We ran r2SCAN+rVV10 on a vertical TeO2/BiOBr heterostructure of monolayers and found that its adhesion energy is 12.5 meV/Å^2, its vdW gap width is 3.11 Å and its dipole-induced potential step at the interface is 0.0233 eV.

When a vertical GaTe/ZrNI heterostructure of monolayers is calculated with r2SCAN+rVV10, the adhesion energy is 13.0 meV/Å^2, the vdW gap width is 3.78 Å and the dipole-induced potential step at the interface is 0.0713 eV.

We ran r2SCAN+rVV10 on BN on PtTeS and found that its adhesion energy is 15.8 meV/Å^2, its vdW gap width is 3.39 Å and its dipole-induced potential step at the interface is -0.233 eV.

We ran r2SCAN+rVV10 on a vertical AlOCl/BiTeCl heterostructure of monolayers and found that its adhesion energy is 9.21 meV/Å^2, its vdW gap width is 3.29 Å and its dipole-induced potential step at the interface is -0.0245 eV.

When a vertical CdI2/BiTeI heterostructure of monolayers is calculated with r2SCAN+rVV10, the adhesion energy is 9.57 meV/Å^2, the vdW gap width is 3.80 Å and the dipole-induced potential step at the interface is -0.0271 eV.

When a vertical MoTe2/Mo0.25W0.75Te2 heterostructure of monolayers is calculated with r2SCAN+rVV10, the adhesion energy is 17.1 meV/Å^2, the vdW gap width is 3.89 Å and the dipole-induced potential step at the interface is -0.0105 eV.

When a vertical PdSe2/WTe2 heterostructure of monolayers is calculated with r2SCAN+rVV10, the adhesion energy is 16.2 meV/Å^2, the vdW gap width is 3.51 Å and the dipole-induced potential step at the interface is 0.140 eV.

When phosphorene on In2Se3-tet is calculated with r2SCAN+rVV10, the adhesion energy is 15.0 meV/Å^2, the vdW gap width is 3.49 Å and the dipole-induced potential step at the interface is 0.0536 eV.

When HfSe2 on ZrSeS is calculated with r2SCAN+rVV10, the adhesion energy is 13.6 meV/Å^2, the vdW gap width is 3.37 Å and the dipole-induced potential step at the interface is -0.0246 eV.

We ran r2SCAN+rVV10 on a vertical SrFI/WSTe heterostructure of monolayers and found that its adhesion energy is 12.3 meV/Å^2, its vdW gap width is 3.96 Å and its dipole-induced potential step at the interface is -0.0442 eV.

When HfSSe on HfNBr is calculated with r2SCAN+rVV10, the adhesion energy is 13.8 meV/Å^2, the vdW gap width is 3.52 Å and the dipole-induced potential step at the interface is 0.0813 eV.

We ran r2SCAN+rVV10 on a vertical Bi2Te2S/ZrNCl heterostructure of monolayers and found that its adhesion energy is 12.4 meV/Å^2, its vdW gap width is 3.56 Å and its dipole-induced potential step at the interface is 0.0739 eV.